With harmonic transition-state theory on RPBE//rev-vdW-DF2, we obtain for H* elimination from adsorbed Ni(iPr-amd)2 to give Ni(CH₃CH(CH₂)NC(CH₃)NCH(CH₃)CH₃)(iPr-amd)* on Al/Ni-terminated NiAl(110) precovered with 2.4 CH₃/nm² (1.64 nm² cell, iPr-amd: N,N'-diisopropylacetamidinate) (remark: any barrier to entering the layer is left out; DFT didn't follow the whole path; may be too fast, as any rise to the separated fragments isn't counted) a base-10 logarithm of the reaction probability per incident gas molecule at 300 °C, if not blocked by the layer of -27.9.